Simulation summary

1. MoPd2Au2 in P-3m1: r²SCAN field gradient Vzz (Au) 10.7 ×10²¹ V/m², field gradient's asymmetry (Au) 0.00, quadrupole coupling size (Au) 141 MHz, highest NQR line (Au) 70.5 MHz
2. Hf2TaIr in P4/mmm: r²SCAN field gradient Vzz (Ir) -18.9 ×10²¹ V/m², field gradient's asymmetry (Ir) 0.00, quadrupole coupling size (Ir) 372 MHz, highest NQR line (Ir) 186 MHz
3. SrAu4Ga4 in P42/nmc: r²SCAN field gradient Vzz (Au) -11.7 ×10²¹ V/m², field gradient's asymmetry (Au) 0.28
4. SrAgAuSn2 in I-4m2: r²SCAN field gradient Vzz (Au) -2.76 ×10²¹ V/m², field gradient's asymmetry (Au) 0.00, quadrupole coupling size (Au) 36.5 MHz, highest NQR line (Au) 18.2 MHz
5. HfRhIr2 in P4/mmm: r²SCAN field gradient Vzz (Ir) -5.11 ×10²¹ V/m², field gradient's asymmetry (Ir) 0.54, quadrupole coupling size (Ir) 101 MHz, highest NQR line (Ir) 52.7 MHz
6. IrPd in Pmmn: r²SCAN field gradient Vzz (Ir) 4.40 ×10²¹ V/m², field gradient's asymmetry (Ir) 0.34, quadrupole coupling size (Ir) 86.8 MHz, highest NQR line (Ir) 44.3 MHz
7. CaIrGa in Imma: r²SCAN field gradient Vzz (Ir) -26.4 ×10²¹ V/m², field gradient's asymmetry (Ir) 0.54
8. Ti6AuAs2 in P-62m: r²SCAN field gradient Vzz (Au) 22.3 ×10²¹ V/m², field gradient's asymmetry (Au) 0.00, quadrupole coupling size (Au) 295 MHz, highest NQR line (Au) 147 MHz
9. Hf2CoIr2CuGa2 in P-4m2: r²SCAN field gradient Vzz (Hf) -2.60 ×10²¹ V/m², highest NQR line (Hf) 41.0 MHz
10. La3Ir2Zn3 in Cmcm: r²SCAN field gradient Vzz (Ir) -21.4 ×10²¹ V/m², field gradient's asymmetry (Ir) 0.71, quadrupole coupling size (Ir) 421 MHz, highest NQR line (Ir) 228 MHz
11. K2IrH2F8 in P21/c: r²SCAN field gradient Vzz (Ir) -31.6 ×10²¹ V/m², field gradient's asymmetry (Ir) 0.07
12. VPt2Au in P4/mmm: r²SCAN field gradient Vzz (Au) 7.29 ×10²¹ V/m², field gradient's asymmetry (Au) 0.03, quadrupole coupling size (Au) 96.5 MHz, highest NQR line (Au) 48.2 MHz